Calculated properties

crystal & space group & system & method & remark & result \\
\hline
Li8TeSe3O16 & P2 & - & HSE06 & - & calculated energy gap 3.91 eV \\
Ba2Ag3In4Ga & P-4m2 & neutral Ag vacancy (4-fold site), 30-atom cell, from the pure elements & r2SCAN & - & formation enthalpy 0.55 eV \\
monoclinic Zr$_{3}$Sc$_{5}$Fe$_{2}$Co$_{6}$ & C2, No. 5 & - & MACE-MPA-0 (machine-learned potential) & - & polycrystalline transverse sound velocity 2.900 km s⁻¹; elastic-constant Debye temperature T$_{D}$ 386.5 K \\
Ag8Al & I4/mmm & - & PET-MAD-S 1.6 (machine-learned potential) & - & atomic volume 17.2 Å³/atom \\
rhombohedral Ti$_{6}$GaC(11$\bar{2}$0) surface & R$\bar{3}$, No. 148 & 7.7 Å thin film & HSE06 & - & calculated energy gap 0.00 eV \\
α-SnSe & - & - & rev-vdW-DF2 & - & electron effective mass m* 0.16 m0 \\
cubic TiNbFe$_{4}$ & F$\bar{4}$3m, No. 216 & Cu$_{\mathrm{Fe}}$ defect, 1 out of 16 & mBEEF & doubtful: it includes the strain energy of another functional's geometry & substitution energy 0.52 eV \\
hexagonal Ti$_{4}$GaAlN$_{2}$ & P$\bar{6}$m2, No. 187 & - & MS1 & - & electronic density of states near the Fermi level (within about 0.4 eV) 0.405 states/eV per atom \\
trigonal BaCuO$_{2}$ & P3$_{1}$21, No. 152 & neutral v$_{\mathrm{Ba}}$ defect, pure-element reservoirs, 36-atom supercell & PBEsol & - & formation enthalpy 5.74 eV \\
tetragonal TaRuO$_{4}$(110) surface & I4$_{1}$md, No. 109 & 4.8 Å thin film & HSE06 & - & ionization potential 7.13 eV \\
tetragonal SmCu2Sn2(1 0 0) surface & P4/nmm & 4.4 Å thick film & PBEsol & - & magnetization M 1.16 Bohr magnetons per atom \\
Mg5Zn3 & P63/mcm & Sn substituting for Zn, 1 in 12 & SevenNet-l3i5 (machine-learned potential) & - & substitution energy -0.20 eV \\
tetragonal YAuO(100) surface & P4/nmm, No. 129 & 7.6 Å thin film & PBEsol & - & calculated energy gap 0.61 eV \\
orthorhombic NbCo(001) surface & Pnma, No. 62 & 5.0 Å thin film & r2SCAN & - & electron work function 4.07 eV \\
rhombohedral Ca$_{2}$LaAg$_{2}$Al$_{7}$ & R$\bar{3}$m, No. 166 & - & r2SCAN & - & atomic volume 20.5 Å³/atom \\
tetragonal Fr$_{4}$HfTe$_{4}$(110) surface & I$\bar{4}$2m, No. 121 & 10.9 Å thin film & PBEsol & - & E$_{surf}$ 0.18 J/m² \\
monoclinic TaNbMo$_{2}$C$_{4}$ & Cm, No. 8 & - & RPA@r²SCAN & - & mixing enthalpy with respect to Fmm2 Ta$_{3}$NbC$_{4}$ and Fmm2 NbMo$_{3}$C$_{4}$ -0.682 meV/atom \\
tetragonal Ti$_{2}$NbCN$_{2}$(110) surface & I4mm, No. 107 & 10.7 Å thin film & r2SCAN & - & mean distance to the closest neighbouring atom 2.082 angstrom; film thickness (nucleus to nucleus) 8.878 angstrom; shortest interatomic distance d$_{min}$ 2.001 angstrom \\
tetragonal Sr$_{2}$CaAu$_{2}$ & P4/mbm, No. 127 & - & HSEsol & - & electronic density of states near the Fermi level (within about 0.4 eV) 0.506 states/eV per atom \\
trigonal RbCdInCl$_{6}$(11$\bar{2}$0) surface & P312, No. 149 & 10.0 Å thin film & HSE06 & - & ionization potential 8.33 eV \\
monoclinic Ru$_{4}$NiAl$_{3}$Ge$_{2}$ & C2/m, No. 12 & - & PET-OMat-S (machine-learned potential) & - & K$_{0}$ 194 GPa \\
rhombohedral CaGa$_{2}$As$_{2}$O$_{7}$ & R32, No. 155 & - & DD-r²SCANH & - & calculated energy gap 6.69 eV \\
tetragonal NiAu(001) surface & P4/nmm, No. 129 & 6.9 Å thin film & PBEsol & - & mean distance to the closest neighbouring atom 2.511 angstrom; film thickness (nucleus to nucleus) 4.755 angstrom; shortest interatomic distance d$_{min}$ 2.396 angstrom \\
cubic Co$_{2}$ZnSi(110) surface & Fm$\bar{3}$m, No. 225 & 5.9 Å thin film & vdW-DF-cx & - & electronic density of states near the Fermi level (within about 0.2 eV) 0.926 states/eV per atom \\
monoclinic Li$_{3}$MgRh$_{4}$Zn$_{4}$ & Cm, No. 8 & - & HSE06 & doubtful: it includes the strain energy of another functional's geometry & formation energy per atom -0.38 eV per atom \\
Ca$_{2}$LaAu$_{2}$ & - & slab cut parallel to the (101) plane, about 8 Å thick, orientation given in the ordered crystal's axes, with magnesium in place of the outermost calcium & HSE12s & - & calculated energy gap 0.00 eV \\
orthorhombic Bi$_{3}$TaO$_{7}$ & C222$_{1}$, No. 20 & neutral O$_{\mathrm{i}}$ defect, pure-element reservoirs, 44-atom supercell & AM05 & doubtful: it includes the strain energy of another functional's geometry & formation enthalpy 1.31 eV \\
orthorhombic Ti$_{2}$TaMoPt$_{4}$Al$_{8}$ & Fmm2, No. 42 & - & MACE-MPA-0 (machine-learned potential) & - & ω$_{max}$(Γ) of the simulation cell 317.2 1/cm \\
CaP2 & P21/m & - & PBEsol & doubtful: the cells may differ in a second way, such as a distortion that only some of them made, so their differences needn't come from the stated change & K$_{0}$ 56 GPa \\
monoclinic SrCa$_{4}$O$_{5}$ & C2/m, No. 12 & - & HSE06 & - & calculated largest gap near E$_{F}$ 5.166 eV; calculated energy of the lowest unoccupied state relative to the highest occupied state 5.166 eV \\
monoclinic Zn$_{3}$Mo$_{2}$O$_{9}$ & P2$_{1}$/m, No. 11 & Be$_{\mathrm{Zn}}$ defect (site 3 of 3), 1 out of 6 & PBE0 & - & calculated largest gap near E$_{F}$ 5.667 eV; calculated energy of the lowest unoccupied state relative to the highest occupied state 5.667 eV \\
monoclinic Cu$_{3}$In$_{2}$GaSe$_{6}$ & C2, No. 5 & - & LDA & - & calculated energy of the lowest unoccupied state relative to the highest occupied state 0.020 eV \\